Computed values

optB88-vdW predicts that RuSn (P6_3/mmc, no. 194) has a volume per atom of 20.5 A^3/atom.

optPBE-vdW predicts that InGa5P3Bi3 (P3m1, no. 156) has a volume per atom of 28.2 A^3/atom.

rVV10 predicts that YAlSe3 (R3m) has a volume per atom of 25.4 A^3/atom.

DFT-PBEsol predicts that CaLaZnIn (F-43m, no. 216) has a volume per atom of 26.8 A^3/atom.

MACE-MPA-0 (machine-learned potential) predicts that Ba3Sr (Pm-3m, no. 221) has a volume per atom of 60.9 A^3/atom.

DFT-PBEsol predicts that CdZnS2 (P6_3mc, no. 186) has a volume per atom of 21.9 A^3/atom.

DFT (LDA) predicts that AlGeTe3 (P-31m, no. 162) has a volume per atom of 28.6 A^3/atom.

DFT-PBEsol gives TaWMo2N4 (P-3m1, no. 164) (P = 6 GPa) a volume per atom of 9.9 A^3/atom.